First-principles data

ferroelectric LiNbO3 by r2SCAN -> a-axis length 5.138 angstrom, c 13.88 angstrom, calculated density 4.641 g/cm3, average nearest-neighbor distance 1.913 angstrom, shortest O–X distance (X in the first shell) 1.878 angstrom, longest center-to-vertex distance in the O coordination polyhedron 2.239 angstrom [experimental value: a = 5.148, c = 13.863 Å (hexagonal axes), density 4.64 g/cm³ (298 K)]
CaMnSi2O6 (space group R-3), -3% uniaxial strain along [11-20] by PBEsol (remark: without LO-TO splitting) -> ω_max(Γ) 1046 cm⁻¹
Zn2TiO4 (space group C2/m), on the lattice of Zn2HfO4 by DD-RSH-CAM -> calculated direct band gap 5.006 eV [experimental value: unstrained Zn2TiO4 (cubic inverse spinel, Fd-3m): optical gap 3.56 eV (direct Tauc plot, phase assigned within multiphase powder, diffuse reflectance Tauc plot)]
Ni2MnCu intermetallic (space group C2/c) by AM05 (remark: not the ground state) -> total magnetic moment per atom 1.10 μ_B/atom
Lu4N2S2Se (space group C2/m), on the lattice of Y4N2S2Se by PBEsol -> calculated band-gap energy 1.44 eV
Sc6PtAuIn4 intermetallic (space group I4/mmm) by PET-MAD-S 1.6 (machine-learned potential) -> G_Hill 32.16 GPa, Young's modulus E in the Hill approximation 83.47 GPa, C11 112.4 GPa, C12 30.31 GPa, C13 60.45 GPa, C33 93.09 GPa
RuIn3 intermetallic (space group P42/mnm), +2.4% uniaxial strain along [110] by HISS -> calculated band-gap energy 0.52 eV
Zn2PbGeP4 (space group I-4) by LDA -> harmonic mean of the directional hole effective masses 0.130 mₑ, G_Hill 46.30 GPa, Young's modulus E in the Hill approximation 116.2 GPa, Γ-point frequency of the computational cell's topmost phonon branch 371.1 cm⁻¹, mixing enthalpy with respect to I-42d ZnGeP2 and I-42d ZnPbP2 9.143 meV/atom, Poisson's ratio (Voigt–Reuss–Hill average) 0.255
Rb2AuBr (rubidium gold bromide) (space group R3m), on the lattice of Rb2AuI by sX-LDA -> calculated direct band gap 2.894 eV
Mo2IrNi (space group Pmm2) by HSE06 (remark: without LO-TO splitting) -> ω_max(Γ) 233 cm⁻¹
GaPOS3 (space group P1) by LDA -> volume per atom 19.6 Å^3/atom
B19 WIr (space group Pmma), +1.5% biaxial strain in the (100) plane by r2SCAN -> calculated band-gap energy 0.00 eV
TiGeO4 (space group C2/m) by rigid-ion Morse (force field) -> volume per atom 10.8 Å^3/atom
Cu4Ni (space group C2/m), on the lattice of Cu4Al by r2SCAN -> electron-phonon coupling constant λ 0.108, electronic mean free path at T = 300 K 28.80 nm
Ga2Te3 (space group Imm2) by r2SCAN (remark: without LO-TO splitting) -> ω_max(Γ) 228 cm⁻¹
LaSn2 intermetallic (space group P-3m1) by LDA -> volume per atom 28.3 Å^3/atom
CsTaTeO6 (space group P312) by r2SCAN+rVV10 -> ΔE_f -2.10 eV atom⁻¹
Sn5Si2C (space group P3m1) by HSE06 -> calculated band-gap energy 0.00 eV
SnGe6S3Te4 (space group Cm) by HSE06 -> calculated direct band gap 0.612 eV
ordered Cs0.6Li0.4I (space group Imm2) by AK13 -> calculated direct band gap 6.617 eV
SrCa2NAs (space group P4/mmm), on the lattice of SrCa2NSb by HSE06 -> calculated band-gap energy 1.02 eV
ordered Ga0.2Al0.8N (space group I4/m) by r2SCAN+D4 -> volume per atom 8.4 Å^3/atom
AgCu2PSe4 (space group I-42m) by r2SCAN -> lowest optical-branch frequency at the BZ center (negative for an imaginary mode) 20.60 cm⁻¹
BeCuAuSiSe4 (space group I-4) by optPBE-vdW -> Γ-point frequency of the computational cell's topmost phonon branch 476.2 cm⁻¹
InP (indium phosphide) (space group P42/mnm) by r2SCAN -> calculated band-gap energy 1.17 eV [experimental value: InP (sphalerite, F-43m): band gap 1.35 eV (at Γ)]
Sc2AlN3 (scandium aluminum nitride) (space group I4/mmm), +0.75% uniaxial strain along [001] by SCAN -> strain energy 0.586 meV/atom, uniaxial stress σ (positive in tension) 2.482 GPa
Sr2AlAsO6 (space group Fm-3m) by PBEsol -> lowest optical-branch frequency at the BZ center (negative for an imaginary mode) 91.82 cm⁻¹, ⟨ε_∞⟩ 4.175, static refractive index n(0) averaged over directions 2.043, optical anisotropy Δn (n_e − n_o) 0.000
MoO2I2 (space group C2/c), at 4 GPa by r2SCAN+rVV10 -> N(E) within ~0.2 eV of E_F 0.124 states/eV per atom
PtV2Si2 (platinum vanadium silicide) (space group P4/mbm) by OFR2 -> N(E) within ~0.2 eV of E_F 0.823 states/eV per atom
CsCo2P2 (cesium cobalt phosphide) (space group I4/mmm) by LDA (remark: doubtful: it includes the strain energy of another functional's geometry) -> ΔE_f -0.71 eV atom⁻¹
Hf2Ta3Rh intermetallic (space group R-3m) by PBEsol -> volume per atom 18.6 Å^3/atom
KCoO2 (potassium cobalt oxide) (space group P4/nmm), -2% biaxial strain in the (001) plane by PET-OMat-S (machine-learned potential) (remark: not the ground state) -> lowest optical-branch frequency at the BZ center (negative for an imaginary mode) 98.83 cm⁻¹